Simulation summary

HSE06 gives a FePt4Pd4(110) slab (space group I4/mmm, No. 139) (5.8 Å thick film) a net magnetic moment μ of 0.81 μB/atom.
PBEsol predicts that a GdCu(110) slab (space group Pm-3m, No. 221) (14.6 Å thick film) has a net magnetic moment μ of 3.60 μB/atom.
r2SCAN+rVV10 predicts that the (10-11) surface of NiCu (space group R-3m) (8.5 Å film) has a net magnetic moment μ of 0.35 μB/atom.
GAM predicts that CrTiSiN (space group R3m, No. 160) has a net magnetic moment μ of 0.59 μB/atom.
SOGGA gives CoC4N2H8O4 (space group C2/m) a net magnetic moment μ of 0.16 μB/atom.
HSE06 gives a (111) film of Ir3Rh (≈9 Å thick, Rh → Co substitution at the outermost Rh sites) (remark: doubtful) a net magnetic moment μ of 0.34 μB/atom.
r2SCAN predicts that a Rh4CoGa5(110) slab (space group P4/mmm, No. 123) (8.4 Å thick film) has a net magnetic moment μ of 0.08 μB/atom.
r2SCAN+D3(BJ) predicts that TiBr2I (space group Cmcm, No. 63) (remark: doubtful: the cell's symmetry or starting geometry may have kept it from a lower structure) has a net magnetic moment μ of 0.04 μB/atom.